Simulation summary

We ran the RPA on formation and cohesion (on PBEsol's orbitals) on MgPdSn [F-43m] and found that its E_coh (RPA) is 3.23 eV/atom.